[SevenNet-l3i5 (machine-learned potential)] Pb5Zn2S5Se2 [Cm]: shear modulus (VRH average) = 12.30 GPa, E_VRH = 32.17 GPa, Hill-averaged Poisson ratio = 0.308, polycrystalline longitudinal sound velocity = 2.639 km/s, S-wave velocity of the polycrystalline material = 1.391 km/s, Θ_D (elastic) = 153.0 K
[r2SCAN] PtCo3Ga4 [R3]: N(E) within ~0.2 eV of E_F = 0.598 states/eV per atom, DOS spin polarization near E_F = -52.54 %, largest local magnetic moment (spin contribution) = 1.127 Bohr magnetons
[r2SCAN] CrTa2 [I4/mmm]: calculated band-gap energy = 0.00 eV
[r2SCAN] W2MnPtNi2 [P4mm], +1.6% biaxial strain in the (100) plane, other dimensions held: N(E) within ~0.4 eV of E_F = 0.780 states/eV per atom, largest local magnetic moment (spin contribution) = 3.528 Bohr magnetons
[MS0] ordered Si0.5Ge0.5C [P3m1]: average electron effective mass = 0.39 m₀
[r2SCAN] Zr2O [P-3m1]: calculated density = 6.824 g cm⁻³, average nearest-neighbour interatomic distance = 2.321 angstrom, unit-cell edge length a = 3.275 angstrom, unit-cell edge length c = 5.200 angstrom, mean distance between the zirconium site and the 3 closest atoms = 2.321 angstrom
[LAK] Zn2Cd5Se7 [R3m]: calculated E_g (direct) = 1.434 eV
[PET-OMat-S (machine-learned potential)] IrTa4 [I4/m]: formation energy per atom = -0.30 eV per atom
[HSE06] BiAcK2S4 [P2/m]: formation energy per atom = -1.44 eV per atom
[PBEsol] Ru2MoNb3 [P4/mmm], +1.5% uniaxial strain parallel to [001]: ΔE vs. the undeformed cell = 2.761 meV atom⁻¹, longitudinal stress in uniaxial tension (+) or compression (−) = 3.956 GPa
[SCAN] In5RhSc [P4/mmm] (remark: doubtful: it includes the strain energy of another functional's geometry): formation energy per atom = -0.50 eV per atom
[PBEsol] BaSrPb2Se4 [P2/m]: lowest zone-center optical phonon frequency (negative if imaginary) = 39.67 cm⁻¹
[PBEsol] Ti2Zr2B3 [C2/m]: atomic volume = 14.4 Å³/atom
[LDA] W3ZrHf2N6 [P-62m]: N(E) within ~0.4 eV of E_F = 0.223 states/eV per atom
[MACE-MPA-0 (machine-learned potential)] NiPtIr2 [P4/mmm] (remark: without LO-TO splitting): maximum zone-center phonon frequency (no LO-TO splitting) = 227 cm⁻¹
[r2SCAN] In2CuAsSe2 [I-4m2]: unit-cell edge length a = 4.211 angstrom, unit-cell edge length c = 17.52 angstrom, calculated density = 5.623 g cm⁻³, average nearest-neighbour interatomic distance = 2.530 angstrom